Simulation summary

With DFT (r2SCAN), we obtain for a symmetric Σ9 (221)[1-10] tilt boundary with Ta-for-Ni substitution in NiAl (CsCl prototype) (number of solute atoms per unit GB area = 1.35 nm⁻²) (remark: not checked against measurements; a lower structure may exist) a ΔE_seg, most stable site, referenced to the like site in bulk NiAl (negative for binding) of -1.44 eV.